Simulation summary

Calculations on the Co-decorated Σ13 [001](510) symmetrical tilt boundary in fcc copper (replacing Cu, 3.07 solute atoms per nm²) with DFT (r2SCAN) yield a shortest Co-Cu distance of 2.58 Å, a Bader charge of the Co solute of 0.32 e, an expansion normal to the boundary, relative to the clean one of -0.01 Å and a magnetic moment of the Co solute of 1.98 μB.